Simulation summary

formula & space group & system & functional & remark & result \\
\hline
HfTiSe2Te2 & P2/m & two-dimensional structure, 1-layer slab & DFT-LDA & - & near-Fermi-level density of states (DOS, window half-width ≈ 0.2 eV) 0.297 states/eV per atom \\
tetragonal WSi2(110) & I4/mmm & 13.6 Å thin film & r²SCAN & - & near-Fermi-level density of states (DOS, window half-width ≈ 0.2 eV) 0.386 states/eV per atom \\
TiAl2 & Cmmm & (010) surface, 18.1 Å film & WC & - & near-Fermi-level density of states (DOS, window half-width ≈ 0.2 eV) 0.458 states/eV per atom \\
TaNbC2 & C2/m & (010) surface, 7.9 Å film & r²SCAN & - & near-Fermi-level density of states (DOS, window half-width ≈ 0.2 eV) 0.439 states/eV per atom \\
ordered Zr0.5Ti0.5Si(010) & Pmn21 & 6.8 Å thin film & r²SCAN & - & near-Fermi-level density of states (DOS, window half-width ≈ 0.2 eV) 0.465 states/eV per atom \\
NiSi & Pmmn & (100) surface, 13.3 Å film & optB88-vdW & - & near-Fermi-level density of states (DOS, window half-width ≈ 0.2 eV) 0.309 states/eV per atom \\
ZrSnSe4 & P2/m & two-dimensional structure, 1-layer slab & DFT-LDA & - & near-Fermi-level density of states (DOS, window half-width ≈ 0.2 eV) 0.232 states/eV per atom \\
Ti2TaW3(11-20) & P3m1 & 9.0 Å thin film & GGA-PBEsol & - & near-Fermi-level density of states (DOS, window half-width ≈ 0.2 eV) 1.166 states/eV per atom \\
MnFe2(010) & Cmmm & 4.0 Å thin film & GGA-PBE & doubtful & near-Fermi-level density of states (DOS, window half-width ≈ 0.2 eV) 1.006 states/eV per atom; spin polarization near the Fermi level -30.78 %; highest spin moment of any atom 2.680 μB \\
Au(111) & - & 9.5 Å thin film & GGA-PBEsol & - & near-Fermi-level density of states (DOS, window half-width ≈ 0.2 eV) 0.310 states/eV per atom \\
YTiSi(100) & P4/nmm & 4.0 Å thin film & GGA-PBE & - & near-Fermi-level density of states (DOS, window half-width ≈ 0.2 eV) 0.818 states/eV per atom; spin polarization near the Fermi level 12.26 %; highest spin moment of any atom 0.696 μB \\
L10 PdHg(110) & - & 12.7 Å thin film & DFT-LDA & - & near-Fermi-level density of states (DOS, window half-width ≈ 0.2 eV) 0.287 states/eV per atom \\
CaAl2Ge2(11-20) & P-3m1 & 6.3 Å thin film & PBEsol+D3(BJ) & - & near-Fermi-level density of states (DOS, window half-width ≈ 0.2 eV) 0.269 states/eV per atom \\
FeB4 & Pnnm & - & GGA-PBEsol & - & near-Fermi-level density of states (DOS, window half-width ≈ 0.2 eV) 0.367 states/eV per atom \\
TaW & Cmmm & - & GGA-PBEsol & - & near-Fermi-level density of states (DOS, window half-width ≈ 0.2 eV) 0.749 states/eV per atom; avg. Fermi velocity v_F 6.411 10⁵ m/s \\
Ag2CuSn(100) & Pmn21 & 9.2 Å thin film & GGA-PBE & - & near-Fermi-level density of states (DOS, window half-width ≈ 0.2 eV) 0.247 states/eV per atom \\
NiCuAl(100) & Imm2 & 6.8 Å thin film & GGA-PBE & - & near-Fermi-level density of states (DOS, window half-width ≈ 0.2 eV) 0.576 states/eV per atom \\
ZrSi2-type HfSi2(001) & - & 9.1 Å thin film & r²SCAN & - & near-Fermi-level density of states (DOS, window half-width ≈ 0.2 eV) 0.322 states/eV per atom \\
ordered PtGe0.5Si0.5 & - & (100)-cut slab, thickness t ≈ 7 Å (ordered-cell indices), Ta substitution at the outermost Ge sites & DFT-LDA & - & near-Fermi-level density of states (DOS, window half-width ≈ 0.2 eV) 0.449 states/eV per atom \\
GaSbP6(11-20) & R3m & 10.9 Å thin film & r²SCAN & - & near-Fermi-level density of states (DOS, window half-width ≈ 0.2 eV) 0.163 states/eV per atom \\
AuAg & Pmmn & - & GGA-PBEsol & - & near-Fermi-level density of states (DOS, window half-width ≈ 0.2 eV) 0.297 states/eV per atom \\
TiTaNbC3(110) & I4mm & 8.9 Å thin film & DFT-LDA & - & near-Fermi-level density of states (DOS, window half-width ≈ 0.2 eV) 0.258 states/eV per atom \\
PdGe & - & (001) film, about 10 Å thick & WC & - & near-Fermi-level density of states (DOS, window half-width ≈ 0.2 eV) 0.520 states/eV per atom \\
AgCuIn4(100) & I422 & 13.5 Å thin film & GGA-PBEsol & - & near-Fermi-level density of states (DOS, window half-width ≈ 0.2 eV) 0.419 states/eV per atom \\